Computed values

| Crystal | System | Functional | Remark | Fermi contact term for ¹¹⁵In [MHz] | ¹¹⁵In hyperfine coupling tensor principal component (smallest in magnitude) [MHz] | A$_{mid}$(¹¹⁵In) (hyperfine principal value of intermediate magnitude) [MHz] | Largest-magnitude eigenvalue of the In-115 hyperfine matrix [MHz] |
|---|---|---|---|---|---|---|---|
| amorphous InGaZnO4 | In atom (neighbours O at 2.15, 2.17, 2.23 and 2.25 Å; nearest metal Ga at 2.96 Å; 3.87 Å from the defect) with the most spin in its sphere at an O vacancy holding one H (charge 0; as H on metal; the missing O was bonded to 2 In and 1 Ga; nearest metals Ga at 2.1 Å, Ga at 2.3 Å, In at 2.5 Å, In at 2.7 Å and In at 3.4 Å) | HSE06 on r2SCAN geometries | not checked against measurements; a learned potential made the glass; it may ionize in a larger cell; this method's Ga and In couplings were 30 to 70% too small in two measured radicals; the isotropic part lacks core polarization; this form is never the stable one in HSE06 | 7473 | 7417 | 7420 | 7581 |
| amorphous 1:1:2 indium-gallium-zinc oxide | In atom (neighbours O at 2.02, 2.08, 2.11, 2.14 and 2.57 Å; nearest metal Zn at 3.06 Å; 5.0 Å from the defect) at an O vacancy (charge +1; the missing O was bonded to 2 In and 1 Ga; nearest metals In at 2.1 Å, Ga at 2.5 Å, In at 2.6 Å, Zn at 3.1 Å and In at 4.0 Å) | DFT (r2SCAN) | not checked against measurements; a learned potential made the glass; this method's Ga and In couplings were 30 to 70% too small in two measured radicals; the isotropic part lacks core polarization; this form is never the stable one in HSE06 | 58.5 | 57.3 | 57.7 | 60.6 |
| amorphous In-Ga oxide (In:Ga = 3:1) | In atom (neighbours O at 2.08, 2.12, 2.23, 2.26, 2.27 and 2.31 Å; nearest metal In at 3.21 Å; 5.44 Å from the defect) at an O vacancy (charge +1; the missing O was bonded to 3 In and 1 Ga; nearest metals In at 2.1 Å, In at 2.1 Å, Ga at 2.4 Å, In at 2.6 Å and In at 3.6 Å) | DFT (r2SCAN) | not checked against measurements; a learned potential made the glass; it may ionize in a larger cell; this method's Ga and In couplings were 30 to 70% too small in two measured radicals; the isotropic part lacks core polarization; this form is never the stable one in HSE06 | 91.3 | 89.8 | 90.0 | 94.1 |
| amorphous 2:3:1 indium-gallium-zinc oxide | In atom (neighbours O at 2.09, 2.16 and 2.17 Å; nearest metal Zn at 3.15 Å; 2.15 Å from the defect) with the most spin in its sphere at an O vacancy holding one H (charge 0; as H on metal; the missing O was bonded to 2 Ga and 1 Zn; nearest metals Zn at 2.1 Å, In at 2.1 Å, In at 2.5 Å, Ga at 3.2 Å and Ga at 3.6 Å) | HSE06 on r2SCAN geometries | not checked against measurements; a learned potential made the glass; this method's Ga and In couplings were 30 to 70% too small in two measured radicals; the isotropic part lacks core polarization; this form is never the stable one in HSE06 | 6098 | 6008 | 6018 | 6268 |
| amorphous 1:3:2 indium-gallium-zinc oxide | In atom (neighbours O at 2.08, 2.09, 2.13, 2.24 and 2.27 Å; nearest metal Ga at 2.99 Å; 2.59 Å from the defect) at an O vacancy (charge +1; the missing O was bonded to 3 In and 1 Ga; nearest metals Ga at 1.8 Å, In at 2.4 Å, In at 2.5 Å, In at 2.6 Å and Zn at 3.0 Å) | DFT (r2SCAN) | not checked against measurements; a learned potential made the glass; this method's Ga and In couplings were 30 to 70% too small in two measured radicals; the isotropic part lacks core polarization; this form is never the stable one in HSE06 | 119 | 115 | 116 | 126 |
| amorphous 4:1:1 indium-gallium-zinc oxide | In atom (neighbours O at 2.14, 2.18, 2.19, 2.22, 2.24 and 2.38 Å; nearest metal Zn at 3.00 Å; 4.98 Å from the defect) at an O vacancy (charge +1; the missing O was bonded to 2 In and 1 Ga; nearest metals In at 1.5 Å, Ga at 2.6 Å, In at 2.7 Å, Zn at 3.2 Å and In at 4.7 Å) | DFT (r2SCAN) | not checked against measurements; a learned potential made the glass; this method's Ga and In couplings were 30 to 70% too small in two measured radicals; the isotropic part lacks core polarization; this form is never the stable one in HSE06 | 62.4 | 59.9 | 60.3 | 67.2 |
| amorphous 5:1:3 indium-gallium-zinc oxide | In atom (neighbours O at 2.06, 2.09, 2.13, 2.19 and 2.34 Å; nearest metal Zn at 3.13 Å; 4.54 Å from the defect) at an O vacancy (charge +1; the missing O was bonded to 2 In and 2 Zn; nearest metals Zn at 2.0 Å, Zn at 2.0 Å, In at 2.5 Å, In at 2.7 Å and Zn at 2.8 Å) | DFT (r2SCAN) | not checked against measurements; a learned potential made the glass; it may ionize in a larger cell; this method's Ga and In couplings were 30 to 70% too small in two measured radicals; the isotropic part lacks core polarization; this form is never the stable one in HSE06 | 129 | 128 | 128 | 132 |
| amorphous In-Ga-O with In:Ga = 1:2 | In atom (neighbours O at 2.10, 2.11, 2.12, 2.18 and 2.29 Å; nearest metal Ga at 3.22 Å; 3.1 Å from the defect) at an O vacancy (charge +1; the missing O was bonded to 1 In and 2 Ga; nearest metals In at 2.1 Å, Ga at 2.3 Å, Ga at 2.4 Å, In at 3.1 Å and Ga at 3.5 Å) | LAK on r2SCAN geometries | not checked against measurements; a learned potential made the glass; the isotropic part lacks core polarization; this form is never the stable one in HSE06 | 110 | 106 | 108 | 117 |